Relaxed structures from a DFT study of these cases:
- interstitial O in Ta5N6 (P63/mcm)
- a neutral N vacancy in Ta5N6 (P63/mcm)
- O trapped at a vacancy of N in Ta5N6 (P63/mcm)
- a neutral Ta vacancy in Ta5N6 (P63/mcm); the lowest of the inequivalent Ta sites
- O trapped at a vacancy of Ta in Ta5N6 (P63/mcm); the lowest of the inequivalent Ta sites, O next to 2 Ta and 4 N
- O migration by the interstitial mechanism in Ta5N6 (P63/mcm)

They can include metastable forms, forms that only their symmetry keeps from distorting, and reference structures, such as a clean host or a free molecule. Many lattices were held, and may come from another functional. Learned potentials proposed many of the starting structures, and made any amorphous part.

A supercell (96 N, 1 O and 79 Ta atoms), relaxed in r2SCAN:
176
Lattice="10.3869 0 0 -5.1935 8.9953 0 0 0 20.8756" pbc="T T T"
Ta 7.772 1.524 0.017
Ta 0.001 2.921 0.015
Ta 5.2 6.076 0.015
Ta 2.576 7.472 0.021
Ta 2.636 1.446 0.151
Ta -2.556 7.555 0.152
N 6.97 0 1.229
N 4.282 1.809 1.175
N -0.912 7.186 1.174
N 1.736 0.001 1.264
N 9.483 1.505 1.268
N 1.687 2.969 1.273
N 6.866 2.969 1.257
N -0.823 4.438 1.252
N 4.372 4.558 1.254
N 1.671 6.025 1.258
N 6.882 6.027 1.276
N 4.291 7.49 1.266
O 4.679 0.001 2.609
Ta 8.667 0.001 2.61
Ta 0.82 1.427 2.61
Ta 5.883 1.462 2.61
Ta 8.592 3.007 2.61
Ta 3.422 3.134 2.61
Ta 0.891 4.509 2.61
Ta 6.084 4.486 2.61
Ta -1.771 5.859 2.61
Ta 3.396 5.989 2.61
Ta 0.688 7.534 2.61
Ta 6.012 7.568 2.61
N 1.687 2.968 3.946
N 6.881 6.027 3.944
N 1.734 0.001 3.954
N 6.97 0 3.991
N 9.483 1.506 3.953
N 4.282 1.81 4.045
N 6.866 2.969 3.963
N -0.823 4.437 3.969
N 4.372 4.558 3.966
N 1.671 6.026 3.962
N -0.911 7.187 4.046
N 4.291 7.49 3.954
Ta 2.636 1.445 5.069
Ta -2.556 7.558 5.067
Ta 7.772 1.523 5.204
Ta 0.001 2.921 5.205
Ta 5.201 6.076 5.205
Ta 2.576 7.472 5.199
Ta 5.193 3.081 5.31
Ta -0.002 5.913 5.31
N 3.402 0 6.454
N 8.58 0 6.476
N 0.898 1.532 6.488
N 6.077 1.557 6.489
N 3.478 2.957 6.49
N 8.677 2.954 6.5
N 0.842 4.437 6.521
N 6.034 4.56 6.522
N -1.717 6.038 6.489
N 3.483 6.04 6.496
N 0.886 7.439 6.488
N -4.294 7.463 6.489
Ta 1.677 0 7.811
Ta 6.863 -0.001 7.827
Ta 4.344 1.46 7.823
Ta 9.536 1.452 7.837
Ta 1.76 3.028 7.834
Ta 6.951 3.052 7.844
Ta -0.916 4.483 7.849
Ta 4.278 4.511 7.85
Ta 1.759 5.943 7.841
Ta -3.434 5.968 7.834
Ta -0.848 7.535 7.822
Ta 4.342 7.544 7.835
N 3.423 0.002 9.149
N 8.595 0.001 9.167
N 0.879 1.526 9.168
N 6.072 1.54 9.17
N 3.49 2.965 9.171
N 8.672 2.962 9.182
N 0.823 4.493 9.187
N 6.017 4.505 9.189
N -1.706 6.03 9.167
N 3.477 6.034 9.177
N 0.88 7.454 9.17
N 6.074 7.469 9.17
Ta 2.595 1.488 10.426
Ta 7.784 1.502 10.44
Ta 0.004 2.988 10.441
Ta 5.191 2.997 10.442
Ta -0.008 6.004 10.442
Ta 5.191 6.014 10.44
Ta -2.59 7.511 10.425
Ta 2.595 7.496 10.44
N 1.771 0 11.707
N 6.963 0 11.705
N 4.299 1.538 11.705
N 9.496 1.534 11.706
N 1.708 2.959 11.708
N 6.902 2.964 11.708
N -0.822 4.496 11.704
N 4.372 4.501 11.704
N -3.487 6.042 11.705
N 1.706 6.035 11.706
N -0.891 7.462 11.707
N 4.305 7.466 11.708
Ta 3.508 0 13.048
Ta 8.702 0.001 13.048
Ta 0.842 1.456 13.048
Ta 6.031 1.459 13.048
Ta 3.433 3.043 13.048
Ta 8.628 3.042 13.048
Ta 0.913 4.498 13.048
Ta 6.107 4.5 13.048
Ta -1.761 5.955 13.048
Ta 3.433 5.956 13.048
Ta -4.352 7.541 13.048
Ta 0.838 7.539 13.048
N 1.771 0 14.388
N 6.963 0 14.391
N 4.299 1.538 14.391
N 9.496 1.534 14.39
N 1.708 2.959 14.388
N 6.902 2.964 14.388
N -0.822 4.496 14.392
N 4.372 4.501 14.392
N -3.487 6.042 14.391
N 1.706 6.035 14.39
N -0.891 7.463 14.389
N 4.305 7.466 14.387
Ta 2.595 1.488 15.67
Ta 7.784 1.502 15.656
Ta 0.004 2.988 15.654
Ta 5.191 2.997 15.654
Ta -0.008 6.005 15.654
Ta 5.191 6.014 15.655
Ta -2.59 7.511 15.671
Ta 2.595 7.496 15.656
N 3.424 0.002 16.948
N 8.595 0.001 16.928
N 0.878 1.526 16.928
N 6.072 1.539 16.926
N 3.49 2.965 16.924
N 8.672 2.962 16.913
N 0.822 4.493 16.909
N 6.017 4.505 16.907
N -1.706 6.03 16.928
N 3.477 6.034 16.918
N 0.88 7.455 16.925
N 6.074 7.469 16.925
Ta -0.916 4.484 18.247
Ta 4.278 4.511 18.246
Ta 1.677 0 18.284
Ta 6.863 -0.001 18.269
Ta 4.344 1.46 18.273
Ta 9.536 1.452 18.259
Ta 1.76 3.028 18.261
Ta 6.951 3.052 18.251
Ta 1.758 5.943 18.254
Ta -3.434 5.968 18.262
Ta -0.848 7.535 18.274
Ta 4.342 7.544 18.261
N 3.401 0 19.643
N 8.579 0 19.62
N 0.898 1.532 19.608
N 6.077 1.557 19.607
N 3.477 2.957 19.605
N 8.676 2.955 19.595
N 0.841 4.437 19.574
N 6.033 4.56 19.574
N -1.717 6.037 19.607
N 3.483 6.04 19.6
N 0.886 7.439 19.608
N -4.295 7.463 19.606
Ta 5.193 3.081 20.785
Ta -0.002 5.913 20.786
